DFT results

tetragonal AlPd₄Y₂Ge₃ in P-4m2 by DFT-r2SCAN -> reflectivity at 450 nm 40 %, reflectivity at 550 nm 50 %, reflectivity at 633 nm 56 %, reflectivity at 650 nm 56 %
Hf3CuZn2 in P4/mmm by DFT-r2SCAN -> net spin moment 0.12 μB per atom
monoclinic AgSrSbTe₃ in P2₁/m by r2SCAN+rVV10 -> average Bader volume per Ag atom 21.1 Å3, average Bader volume per Sr atom 20.7 Å3, average Bader volume per Sb atom 24.5 Å3, average Bader volume per Te atom 40.7 Å3
chalcopyrite GaCuTe₂ in I-42d by r2SCAN+rVV10 shifted to the HSE06 gap -> refractive index at 589 nm (E ⊥ c) 4.07, refractive index for 589 nm light polarised parallel to the c-axis 4.09 [measured: refractive index 2.83 (at 2480 nm)]
monoclinic HgBiF₅ in C2/c by r2SCAN shifted to the HSE06 gap -> direct absorption onset at α = 1 μm⁻¹ 4.93 eV, calculated optical absorption onset relative to Eg 0.36 eV, direct absorption onset at α = 10 μm⁻¹ 5.41 eV, α_dir(589 nm) 0.00 per μm, ideal solar cell efficiency for a 0.5 μm thick absorber with direct absorption only 0.0 %
cubic AuCo₄Hf in F-43m, 197Au Mössbauer resonance by DFT-r2SCAN -> quadrupole splitting ΔEQ of Au 0.00 mm/s
orthorhombic Gd₂Si₂O₇ in Pnma by DFT-r2SCAN -> C11 171 GPa, C12 77.4 GPa, C13 69.1 GPa, C22 208 GPa, C23 113 GPa, C33 165 GPa
orthorhombic PdCa₃P₂ in Pnma by DFT-r2SCAN -> electron mass parallel to the b-axis 0.93 m₀, effective mass of electrons along the crystallographic c axis 0.93 m₀, me*[100] 1.4 m₀
tetragonal FeClF in P4₂/mmc by r2SCAN+U -> zz component of the Fe electric-field-gradient tensor in its principal axis system 11.5 ×10²¹ V/m², electric field gradient asymmetry η at the iron nucleus 0.05, zz component of the Cl electric-field-gradient tensor in its principal axis system 1.69 ×10²¹ V/m², electric field gradient asymmetry η at the chlorine nucleus 0.00, magnitude of CQ(Cl) 3.34 MHz, highest-frequency Cl NQR line 1.67 MHz
tetragonal Sn₆YCa in P4/mmm by DFT-r2SCAN (remark: metallic, and in good metals electrons carry most of the heat) -> bulk modulus divided by modulus of rigidity 2.40, longitudinal speed of sound 3.61 km/s, transverse sound velocity 1.87 km/s, vm 2.09 km/s, Debye temp. 209 K, theoretical minimum κL 0.46 W/m·K
tetragonal BiAg₂LaO₂S₂ in P4mm by DFT-r2SCAN -> effective mass of conduction electrons within the a–b plane 0.21 m₀, effective mass of electrons along the crystallographic c axis 0.64 m₀
Pt5Ag3 in C2/m by DFT-r2SCAN -> reflectivity at 450 nm 61 %, reflectivity at 550 nm 66 %, reflectivity at 633 nm 70 %, reflectivity at 650 nm 71 %